Calculated properties

vacuum-separated HfO2 (110) slab containing 8 cation planes and constructed from the cubic structure (space group Fm-3m), H2O adsorbed on both faces, 2 per 36 Å² on each; LDA on r2SCAN+rVV10 geometries (remark: not checked against measurements; the film left that phase as it relaxed, and what it became depends on the search; sensitive to the arrangement of H); magnitude of the difference between its faces' vacuum levels 0.01 eV